First-principles data

ordered Ta0.5Nb0.5P [Cm, no. 8] / GGA-PBE (remark: doubtful: it includes the strain energy of another functional's geometry) / formation enthalpy -0.99 eV per atom
ordered Sn0.5Ge0.5Se1.5S0.5 [P1, no. 1] / PET-OMat-S (machine-learned potential) / formation enthalpy -0.30 eV per atom
Ti3GeO8 [Imm2, no. 44] / LDA / formation enthalpy -2.97 eV per atom
α-cristobalite SiO2 [P43212] / r²SCAN / formation enthalpy -3.01 eV per atom [experiment: formation enthalpy -906 kJ/mol (α-cristobalite, 298 K)]
strontium thioaluminate [Cccm, no. 66] / PBE+D3(BJ) (remark: doubtful: it includes the strain energy of another functional's geometry) / formation enthalpy -1.57 eV per atom
SnTaS3Se [Pm, no. 6], two-dimensional (2D) nanosheet, 1-layer slab / r²SCAN+D3(BJ) / formation enthalpy -0.72 eV per atom
Ti4TaC5 [R-3m, no. 166] / GGA-PBEsol / formation enthalpy -0.89 eV per atom
Ge2Sc2Te5 [P-3m1] / rVV10 / formation enthalpy -0.67 eV per atom
Sb2SeS2 [Pnma, no. 62] / LDA (remark: doubtful: it includes the strain energy of another functional's geometry) / formation enthalpy -0.30 eV per atom
Ag3Ca3PSb2 [P-6, no. 174] / GGA-PBEsol / formation enthalpy -0.75 eV per atom
B2NP [R3m] / vdW-DF (remark: doubtful: it includes the strain energy of another functional's geometry) / formation enthalpy -0.35 eV per atom
ZrGeSi2N4O2 [P1, no. 1] / GGA-PBEsol / formation enthalpy -1.49 eV per atom
CGeSi4 [Imm2] / rev-vdW-DF2 (remark: doubtful: it includes the strain energy of another functional's geometry) / formation enthalpy 0.25 eV per atom
GaGeTe [R-3m] / SevenNet-0+D3(BJ) (machine-learned potential) / formation enthalpy -0.23 eV per atom
ordered InTe0.375Se0.375S0.25 [P3m1, no. 156] / r²SCAN (remark: doubtful: it includes the strain energy of another functional's geometry) / formation enthalpy -0.57 eV per atom
GeSb2Se4 [R3m] / GGA-PBE (remark: doubtful: it includes the strain energy of another functional's geometry) / formation enthalpy -0.22 eV per atom
NiPt2Te3 [C2/m, no. 12] / GGA-PBE (remark: doubtful: it includes the strain energy of another functional's geometry) / formation enthalpy -0.25 eV per atom
ordered W0.5Mo0.5Se1.5Te0.5 [C2/m, no. 12], two-dimensional (2D) nanosheet, 1-layer slab / r²SCAN+D3(BJ) / formation enthalpy -0.46 eV per atom
ordered ZnIn0.5Al0.5GaO4 [Cm, no. 8] / MACE-MPA-0+D3(BJ) (machine-learned potential) / formation enthalpy -2.08 eV per atom
titanium tribromide [P-1, no. 2], two-dimensional (2D) nanosheet, 1-layer slab / SevenNet-0 (machine-learned potential) (remark: doubtful: it includes the strain energy of another functional's geometry) / formation enthalpy -1.37 eV per atom
Al5InAs6 [Cm] / PET-OMAD-S (machine-learned potential) / formation enthalpy -0.39 eV per atom
ordered Pb2Hf0.5Zr0.5SnO6 [Amm2, no. 38] / GGA-PBEsol / formation enthalpy -2.00 eV per atom
InLiCs2Cl6 [Fm-3m, no. 225] / GGA-PBEsol / formation enthalpy -1.72 eV per atom
InAl2AsBi2 [Cm] / GGA-PBE / formation enthalpy -0.07 eV per atom